Calculated properties

With PBEsol, we obtain for Ga4AlPAs4 [Imm2] a longitudinal speed of sound in a polycrystal of 5.260 km/s, a transverse speed of sound in a polycrystal of 3.041 km/s and an elastic Debye temperature of 357.6 K.
With TPSS, we obtain for the (110) surface of 3C-SiC [F-43m] (13.9 Å film, hydrogen-capped) (remark: doubtful: it includes the strain energy of another functional's geometry) a surface energy relative to the bulk and H2 molecules of -0.043 J/m².
With r2SCAN+rVV10, we obtain for the (11-20) surface of In2AlSb2As [P3m1] (4.4 Å film) (remark: doubtful: it includes the strain energy of another functional's geometry) a surface energy of 0.52 J/m2.
Calculations on a neutral O vacancy (site 2 of 4) in MgZn3O4 [P3m1] (32-atom cell) with PBE yield a mean outward shift of the defect site's first shell of neighbours of -0.064 Å and a largest shift of a host atom of 0.301 Å.
Calculations on Ta2WSi6 [C222] with PBEsol yield a density of states within about 0.2 eV of the Fermi level of 0.291 states/eV per atom.
With PBE, we obtain for a neutral Pd vacancy defect in PdAu [R-3m] (32-atom cell, Au-rich) (remark: doubtful: it includes the strain energy of another functional's geometry) a formation energy of 1.09 eV.
With optB88-vdW, we obtain for a (100)-oriented surface of WMoN2 [Imm2] (5.7 Å film) a theoretical band gap of 0.00 eV.
Calculations on a (110)-cut slab of gallium(III) phosphide (about 8 Å thick, with Sb for the outermost P) with HSE06 yield an ionization potential of 4.42 eV.
With r2SCAN+rVV10, we obtain for monoclinic indium(II) selenide a theoretical band gap of 1.33 eV. In experiments on InSe (layered), the band gap is 1.29 eV (indirect).
Calculations on a (110)-oriented surface of Pt2Pd4GeSi2 [Amm2] (6.9 Å film) with r²SCAN yield a work function of 4.74 eV.
Calculations on a (010)-oriented surface of Ge2SeTe [Cm] (8.1 Å film) with PET-OMat-S (machine-learned potential) yield a surface energy of 0.22 J/m2.
Calculations on a (001)-oriented surface of manganese disulphide [Pa-3] (8.3 Å film) with PBE yield a work function of 4.82 eV.